Q: What does transition-state theory on r2SCAN-D4//PBE0-D3(BJ) give for the gas-phase reaction Ti(OMe)3(OEt) → TiH(OMe)3 + MeCHO (remark: not checked against measurements; the saddle lies below the separated products)?
A: The base-10 logarithm of the high-pressure limiting rate constant (in s⁻¹) at 200 °C is -10.0, the base-10 logarithm of the high-pressure limiting rate constant (in s⁻¹) at 300 °C is -5.9 and the base-10 logarithm of the high-pressure limiting rate constant (in s⁻¹) at 400 °C is -2.9.

Q: What does transition-state theory on PBE0-D3(BJ) give for the gas-phase reaction GeCl3(NHEt) → GeCl3(NH2) + C2H4 (remark: not checked against measurements)?
A: The base-10 logarithm of the high-pressure limiting rate constant (in s⁻¹) at 200 °C is -18.7, the base-10 logarithm of the high-pressure limiting rate constant (in s⁻¹) at 300 °C is -13.0 and the base-10 logarithm of the high-pressure limiting rate constant (in s⁻¹) at 400 °C is -9.0.